Li2TlBiO4 (space group I-42m) was studied in MACE-MPA-0 (machine-learned potential), where its lowest optical phonon frequency at Γ (imaginary shown as negative) equals 72.40 1/cm.